Simulation summary

Task: estimate the HSE06@PBE result for the (10-10) face of Pb3SeTe2 [P-3m1, No. 164] (3.9 Å film).
Answer: ionization potential 4.53 eV